Compound & Symmetry & Case & Method & Result \\
\hline
Ga1 In3 S1 Se3 & P3m1 & +2% equibiaxial strain in (0001), other strain components zero & rVV10 & E(ε) − E(0) 5.839 meV/atom; mean biaxial stress (tension positive) 1.574 GPa \\
LaLuAl2O6 & Pmma & Pmma order with 67% unlike pairs & MACE-MPA-0 (machine-learned potential) & E_form -3.43 eV/atom \\